Computed values

tetragonal Mn₂VGa [P4/mmm, No. 123]
functional: DFT (r2SCAN)
reflectance (450 nm): 50 %
reflectance (550 nm): 48 %
reflectance (633 nm): 51 %
reflectance (650 nm): 51 %

orthorhombic Sr₃Rh₄Si₄ [Immm, No. 71]
functional: DFT (r2SCAN)
reflectance (450 nm): 50 %
reflectance (550 nm): 55 %
reflectance (633 nm): 56 %
reflectance (650 nm): 56 %

tetragonal ScCr₂B₂ [I4/mmm, No. 139]
functional: DFT (r2SCAN)
reflectance (450 nm): 59 %
reflectance (550 nm): 59 %
reflectance (633 nm): 56 %
reflectance (650 nm): 56 %

hexagonal Hf₆WBi₂ [P6̄2m, No. 189]
functional: DFT (r2SCAN)
reflectance (450 nm): 51 %
reflectance (550 nm): 50 %
reflectance (633 nm): 54 %
reflectance (650 nm): 55 %

stannite Cu₂ZnGeTe₄
functional: r2SCAN+rVV10
reflectance (450 nm): 35 %
reflectance (550 nm): 33 %
reflectance (633 nm): 29 %
reflectance (650 nm): 28 %

tetragonal SrRh₂B₂ [I4/mmm, No. 139]
functional: DFT (r2SCAN)
reflectance (450 nm): 35 %
reflectance (550 nm): 39 %
reflectance (633 nm): 39 %
reflectance (650 nm): 38 %

monoclinic Cu₂Au₅Zn₅ [C2/m, No. 12]
functional: DFT (r2SCAN)
reflectance (450 nm): 58 %
reflectance (550 nm): 69 %
reflectance (633 nm): 79 %
reflectance (650 nm): 80 %

LaAu2As2 [I4/mmm]
functional: DFT (r2SCAN)
reflectance (450 nm): 49 %
reflectance (550 nm): 53 %
reflectance (633 nm): 52 %
reflectance (650 nm): 52 %

monoclinic Ca₂Ag₂In [C2/c, No. 15]
functional: DFT (r2SCAN)
reflectance (450 nm): 67 %
reflectance (550 nm): 69 %
reflectance (633 nm): 71 %
reflectance (650 nm): 71 %

orthorhombic La₅Bi₄Te [Immm, No. 71]
functional: r2SCAN+rVV10
reflectance (450 nm): 37 %
reflectance (550 nm): 37 %
reflectance (633 nm): 37 %
reflectance (650 nm): 37 %

rhombohedral Y₃Pd₇Au₂ [R3̄m, No. 166]
functional: DFT (r2SCAN)
reflectance (450 nm): 59 %
reflectance (550 nm): 58 %
reflectance (633 nm): 60 %
reflectance (650 nm): 60 %

tetragonal Pd₈In₂S [P4/mmm, No. 123]
functional: DFT (r2SCAN)
reflectance (450 nm): 57 %
reflectance (550 nm): 63 %
reflectance (633 nm): 65 %
reflectance (650 nm): 65 %

rhombohedral perovskite PrNiO₃
functional: r2SCAN+U
reflectance (450 nm): 13 %
reflectance (550 nm): 15 %
reflectance (633 nm): 21 %
reflectance (650 nm): 22 %

cubic Nb₆PtAg [Pm3̄, No. 200]
functional: DFT (r2SCAN)
reflectance (450 nm): 66 %
reflectance (550 nm): 65 %
reflectance (633 nm): 65 %
reflectance (650 nm): 65 %

monoclinic Y₃Pd₇Si₄ [C2/m, No. 12]
functional: DFT (r2SCAN)
reflectance (450 nm): 48 %
reflectance (550 nm): 48 %
reflectance (633 nm): 51 %
reflectance (650 nm): 52 %

monoclinic Sr₂MgAg₂ [C2/c, No. 15]
functional: DFT (r2SCAN)
reflectance (450 nm): 72 %
reflectance (550 nm): 73 %
reflectance (633 nm): 76 %
reflectance (650 nm): 76 %

monoclinic ZrAgAu₆ [C2/m, No. 12]
functional: DFT (r2SCAN)
reflectance (450 nm): 54 %
reflectance (550 nm): 52 %
reflectance (633 nm): 53 %
reflectance (650 nm): 53 %

tetragonal ZrTa₃C₄ [I4/mmm, No. 139]
functional: DFT (r2SCAN)
reflectance (450 nm): 25 %
reflectance (550 nm): 38 %
reflectance (633 nm): 59 %
reflectance (650 nm): 63 %

Ni3Si [Pmmn]
functional: DFT (r2SCAN)
reflectance (450 nm): 53 %
reflectance (550 nm): 59 %
reflectance (633 nm): 60 %
reflectance (650 nm): 61 %

hexagonal LaZnSn [P6₃/mmc, No. 194]
functional: DFT (r2SCAN)
reflectance (450 nm): 44 %
reflectance (550 nm): 40 %
reflectance (633 nm): 45 %
reflectance (650 nm): 48 %

monoclinic Hf₃NiSi₃ [C2/m, No. 12]
functional: DFT (r2SCAN)
reflectance (450 nm): 44 %
reflectance (550 nm): 49 %
reflectance (633 nm): 50 %
reflectance (650 nm): 51 %

hexagonal Y₂RuIn₃ [P6₃/mmc, No. 194]
functional: DFT (r2SCAN)
reflectance (450 nm): 48 %
reflectance (550 nm): 50 %
reflectance (633 nm): 50 %
reflectance (650 nm): 51 %

CaAu4Zn2Al [R-3m]
functional: DFT (r2SCAN)
reflectance (450 nm): 69 %
reflectance (550 nm): 65 %
reflectance (633 nm): 72 %
reflectance (650 nm): 73 %

TaRh2Pt6 [P42/mnm]
functional: DFT (r2SCAN)
reflectance (450 nm): 63 %
reflectance (550 nm): 60 %
reflectance (633 nm): 65 %
reflectance (650 nm): 66 %

hexagonal LaRh₃PtB [P6/mmm, No. 191]
functional: DFT (r2SCAN)
reflectance (450 nm): 55 %
reflectance (550 nm): 58 %
reflectance (633 nm): 56 %
reflectance (650 nm): 56 %

tetragonal Mg₂CuAu₄ [I4/mmm, No. 139]
functional: DFT (r2SCAN)
reflectance (450 nm): 67 %
reflectance (550 nm): 72 %
reflectance (633 nm): 74 %
reflectance (650 nm): 75 %

MnB4 [Pnnm]
functional: DFT (r2SCAN)
reflectance (450 nm): 42 %
reflectance (550 nm): 43 %
reflectance (633 nm): 44 %
reflectance (650 nm): 43 %

orthorhombic TaFeGa [Imma, No. 74]
functional: DFT (r2SCAN)
reflectance (450 nm): 48 %
reflectance (550 nm): 50 %
reflectance (633 nm): 54 %
reflectance (650 nm): 54 %

monoclinic MoRh₂Pt₂ [C2/m, No. 12]
functional: DFT (r2SCAN)
reflectance (450 nm): 71 %
reflectance (550 nm): 74 %
reflectance (633 nm): 73 %
reflectance (650 nm): 73 %

hexagonal Cu₆AlSn [P6̄m2, No. 187]
functional: DFT (r2SCAN)
reflectance (450 nm): 52 %
reflectance (550 nm): 41 %
reflectance (633 nm): 68 %
reflectance (650 nm): 74 %

CuZnIn2 [Amm2]
functional: DFT (r2SCAN)
reflectance (450 nm): 83 %
reflectance (550 nm): 83 %
reflectance (633 nm): 83 %
reflectance (650 nm): 82 %

La5YCu6 [Immm]
functional: DFT (r2SCAN)
reflectance (450 nm): 52 %
reflectance (550 nm): 46 %
reflectance (633 nm): 50 %
reflectance (650 nm): 51 %